r2SCAN predicts that an O atom (bonded to 2 In and 1 Ga; 2.79 Å from the defect) at interstitial H (charge -1; as a hydroxyl; nearest metals Zn at 2.6 Å, Zn at 2.7 Å, Zn at 2.8 Å, In at 2.9 Å and In at 3.3 Å) in InGaZnO4 quenched into the amorphous state at 270 K ps⁻¹ (remark: not checked against measurements; a learned potential made the glass; metals trap two of the electrons, and in HSE06 such forms are almost never as stable as charge +1; includes a lasting rearrangement of the glass; without the cell's charged background, about 0.2 eV higher per unit of positive charge; with the core hole its sign may differ) has an initial-state chemical shift of the O 1s binding energy from its mean in the defect-free film of 0.06 eV and a ΔEB(O 1s, initial state) with respect to the same site in the defect-free cell of -0.16 eV.
r2SCAN predicts that an O atom (bonded to 3 In and 1 Zn; 2.61 Å from the defect) at an O vacancy (charge +2; the missing O was bonded to 3 In and 1 Ga; nearest metals In at 2.3 Å, In at 2.3 Å, Ga at 2.5 Å, In at 2.6 Å and In at 3.4 Å) in amorphous indium gallium zinc oxide with an atomic ratio of In:Ga:Zn = 5:1:3 (remark: not checked against measurements; a learned potential made the glass; without the cell's charged background, about 0.2 eV higher per unit of positive charge; with the core hole its sign may differ) has an initial-state chemical shift of the O 1s binding energy from its mean in the defect-free film of 0.27 eV and a ΔEB(O 1s, initial state) with respect to the same site in the defect-free cell of 0.43 eV.
r2SCAN predicts that an O atom (bonded to 3 In and 1 Ga; 2.66 Å from the defect) at interstitial H (charge -1; as a hydroxyl; nearest metals Ga at 2.4 Å, In at 2.7 Å, In at 2.9 Å, Zn at 2.9 Å and In at 3.1 Å) in amorphous indium gallium zinc oxide with an atomic ratio of In:Ga:Zn = 2:1:1 (remark: not checked against measurements; a learned potential made the glass; the structure isn't a minimum in HSE06; it may ionize in a larger cell; metals trap two of the electrons, and in HSE06 such forms are almost never as stable as charge +1; includes a lasting rearrangement of the glass; without the cell's charged background, about 0.2 eV higher per unit of positive charge; with the core hole its sign may differ) has an initial-state chemical shift of the O 1s binding energy from its mean in the defect-free film of -0.48 eV and a ΔEB(O 1s, initial state) with respect to the same site in the defect-free cell of -0.17 eV.
r2SCAN predicts that an O atom (bonded to 1 In, 1 Ga and 2 Zn; 3.10 Å from the defect) at interstitial H (charge -1; as H on metal; nearest metals Zn at 1.7 Å, In at 2.0 Å, Ga at 2.9 Å, Zn at 2.9 Å and Zn at 3.2 Å) in amorphous indium gallium zinc oxide with an atomic ratio of In:Ga:Zn = 3:1:2 (remark: not checked against measurements; a learned potential made the glass; usually not the lowest form at this charge; without the cell's charged background, about 0.2 eV higher per unit of positive charge; with the core hole its sign may differ) has an initial-state chemical shift of the O 1s binding energy from its mean in the defect-free film of 0.44 eV and a ΔEB(O 1s, initial state) with respect to the same site in the defect-free cell of 0.02 eV.
r2SCAN predicts that an O atom (bonded to 3 Ga and 1 Zn; 3.20 Å from the defect) at an O vacancy (charge 0; the missing O was bonded to 1 Ga and 3 Zn; nearest metals Zn at 1.4 Å, Ga at 1.6 Å, Zn at 2.0 Å, Zn at 2.0 Å and Ga at 3.1 Å) in amorphous indium gallium zinc oxide with an atomic ratio of In:Ga:Zn = 1:3:2 (remark: not checked against measurements; a learned potential made the glass; with the core hole its sign may differ) has an initial-state chemical shift of the O 1s binding energy from its mean in the defect-free film of 0.64 eV and a ΔEB(O 1s, initial state) with respect to the same site in the defect-free cell of -0.20 eV.